Calculated properties

LaPtAs (P$\bar{6}$m2, hexagonal), (11$\bar{2}$0) face, 10.8 Å thick film | DFT (r2SCAN) | E$_{vac}$ − E$_F$ 3.64 eV
Hf$_3$Rh$_2$PdGaAl$_2$ (Amm2, orthorhombic), (010) face, 6.2 Å thick film | DFT-PBEsol | E$_{vac}$ − E$_F$ 4.22 eV
Hf$_6$ZnSn$_2$ (P$\bar{6}$2m, hexagonal), (10$\bar{1}$0) face, 19.8 Å thick film | DFT (r2SCAN) | E$_{vac}$ − E$_F$ 4.06 eV
Ti$_2$PtCuAl$_2$ (P$\bar{6}$m2, hexagonal), (11$\bar{2}$0) face, 6.5 Å thick film | MS-B86bl | E$_{vac}$ − E$_F$ 4.57 eV